crystal, functional, remark, thermochemical threshold energy at 0 K [eV]
gas-phase dissociative ionization e⁻ + Ge(CH2Ph)Cl3 → GeCl3 + CH2Ph⁺ + 2 e⁻, r2SCAN-D4//ωB97X-D3(BJ), not checked against measurements, 9.88